DFT results

V<sub>5</sub>Mo (space group P-3m1), biaxial ε<sub>∥</sub> = +2.4%, (0001) plane | optB88-vdW | density of states within about 0.2 eV of the Fermi level 1.391 states/eV per atom | mean in-plane stress, positive in tension 3.557 GPa
cobalt(III) phosphate (space group C2/m) | HSE06+D3(BJ) | highest zone-centre vibration of the computed cell 852.7 cm⁻¹
ScIr<sub>3</sub>Al<sub>2</sub> (space group P4/mmm) | GGA-PBEsol | volume 14.3 Å³ per atom
YCuSe<sub>2</sub> (space group P3m1) | HSE | calculated band gap 2.09 eV
Ca<sub>2</sub>AgAs (space group Fm-3m) | PBE0 (remark: doubtful: the k-points may have missed a band edge, or a crossing of bands) | calculated band gap 0.70 eV
SnAlSe (space group P4/nmm) | GGA-PBEsol | density of states within about 0.2 eV of the Fermi level 0.407 states/eV per atom
BaZn<sub>2</sub>Sn (space group R-3m) | HSE | energy of formation -0.27 eV per atom
WAl (space group Fd-3m) | AM05 | volume 14.8 Å³ per atom